GAM predicts that CuNiSr2P2 (space group P-6m2, no. 187) has an energy of formation of -0.44 eV per atom.
HSE06 gives Zn2HgBe3Te6 (space group P3m1, no. 156) an energy of formation of -0.43 eV per atom.